At the HSE06 level, the titanium-yttrium pair (TiAl–YAl) in AlN (charge 0, spin 1/2, about Cs symmetry, nucleus: Al with 4 N at 1.84 to 1.91 Å, 3.22 Å from the atom with the most spin, mean of 2 alike) (remark: the isotropic part lacks core polarization) shows an isotropic component of the aluminum-27 hyperfine interaction of 1.85 MHz and a ²⁷Al dipolar hyperfine coupling b (A∥ = a_iso + 2b) of 0.64 MHz.